[r²SCAN shifted to the HSE06 gap] Np2YLi3Se6 (space group C2/m): computed absorption onset energy minus bandgap = 0.60 eV, direct-transition absorption onset at α = 10 × 10⁴ cm⁻¹ = 2.13 eV, 589 nm absorption coefficient due to k-conserving transitions = 9.4 per μm, ideal solar cell efficiency for a 0.5 μm thick absorber with direct absorption only = 15.8 %